Computed values

| crystal | space group | case | theory | remark | result |
|---|---|---|---|---|---|
| Ni atom inserted into amorphous Ga2O3 | - | charge +2, Fermi level at mid-gap, mean over cells' lowest sites | r²SCAN | not checked against measurements; a learned potential made the glass | solution energy (against bulk Ni) -1.19 eV; solution energy (against a free Ni atom) -5.78 eV |
| NbAl3 (niobium trialuminide) | I4/mmm | V_Al–He complex, the lowest of the inequivalent Al sites, He next to 4 Nb and 8 Al, including the vacancy's formation, He taken from He gas, removed Al referred to the pure element | r²SCAN | not checked against measurements | solution energy (without zero-point energy) 3.93 eV; solution energy (with zero-point energy) 4.00 eV |
| WN | Pm-3m | B trapped at a vacancy of W, B next to 3 N, including the vacancy's formation, B taken from B2H6 with release of H2, removed W referred to the pure element | PBEsol on rescaled r2SCAN geometries | not checked against measurements | solution energy (without zero-point energy) 3.41 eV; solution energy (with zero-point energy from r2SCAN) 3.12 eV |
| TiN (titanium(III) nitride) | Fm-3m | V_Ti–C complex, C next to 1 N, host N displaced off the lattice sites, including the vacancy's formation, C taken from CH4 with release of H2, removed Ti referred to the pure element | PBEsol on rescaled r2SCAN geometries | not checked against measurements | solution energy (without zero-point energy) 9.40 eV; solution energy (with zero-point energy from r2SCAN) 8.90 eV |
| Ag (metallic silver) | Fm-3m | point defect Ru_Ag | optB86b-vdW on r2SCAN geometries | not checked against measurements | solution energy (against bulk Ru) 1.94 eV |
| NiSi (nickel monosilicide) | Pnma | point defect Os_Ni | PBEsol on r2SCAN geometries | not checked against measurements | solution energy (against bulk Os and bulk Ni) 0.63 eV |
| Ta5N6 | P63/mcm | V_Ta–C complex, the lowest of the inequivalent Ta sites, C next to 1 N, host N/Ta displaced off the lattice sites, including the vacancy's formation, C taken from CH4 with release of H2, removed Ta referred to the pure element | r²SCAN | not checked against measurements; the real crystal is probably full of vacancies, unlike this ideal one; a site further from the vacancy may bind it more | solution energy (without zero-point energy) 5.14 eV; solution energy (with zero-point energy) 4.62 eV |
| TiSi (titanium monosilicide) | Pnma | point defect Pt_Si | optB86b-vdW on r2SCAN geometries | not checked against measurements | solution energy (against bulk Pt and bulk Si) 0.48 eV |